Calculated properties

Formula  Symmetry  Method  ΔE_f [eV/atom]
La2CoGaSb  P4/mmm  r2SCAN+rVV10  -0.73
FeGeP6  C2/m  DFT (r2SCAN)  -0.13
ZrAsSe  Immm  DFT (r2SCAN)  -1.28
Ta3V8Pt  R3m  DFT (r2SCAN)  -0.18
Mo5Sb4  I4/m  DFT (r2SCAN)  0.06
LaCuNb2O7Br  P4/mmm  r2SCAN+U  -2.72
CdFeCl4  I-4  r2SCAN+U+rVV10  -1.18
ZrAuZn2  F-43m  DFT (r2SCAN)  -0.37
RbLi2NbS4  I-42m  r2SCAN+rVV10  -1.35
Pr5Rh4Sn10  P4/mbm  DFT (r2SCAN)  -0.80
Ca2Rh5SnB2  P4/mbm  DFT (r2SCAN)  -0.68
Ti4TaMn  C2/m  DFT (r2SCAN)  -0.01
Nb2RhZn  Pmmm  DFT (r2SCAN)  -0.30
LaICl2  P21/m  r2SCAN+rVV10  -2.51
Ba2Zn3In2  C2/m  DFT (r2SCAN)  -0.34
C14H11ErN2O11  P-1  r2SCAN+rVV10  -0.82
ScCu4Sn  F-43m  DFT (r2SCAN)  -0.20
SrIrCl6  C2/m  r2SCAN+rVV10  -1.46
LiIn2PaTe4  P2/m  r2SCAN+rVV10  -0.68
MgNb3Ir4  P4/mmm  DFT (r2SCAN)  -0.55
Fe2Sb3Se  Pm  DFT (r2SCAN)  -0.02
Ca3Ge5  Cmcm  DFT (r2SCAN)  -0.54
BaAg2In  R-3m  DFT (r2SCAN)  -0.32
C6H6CaCl2N2O  Pc  r2SCAN+rVV10  -0.64
V2MoCr3  Cmmm  DFT (r2SCAN)  0.05
Tl3InS3  P21/m  r2SCAN+rVV10  -0.59
K2ZnBr4  P21/m  r2SCAN+rVV10  -1.60
Ca2Zn  I4/mmm  DFT (r2SCAN)  -0.17
LaY2Cu4Ge4  Immm  DFT (r2SCAN)  -0.67
PbEu(OH)2Br2  Cm  DFT (r2SCAN)  -1.67
HfNbRu2  P4/mmm  DFT (r2SCAN)  -0.52
Fe2Mo2O7(SeO3)2·H2O  C2/c  r2SCAN+U  -1.48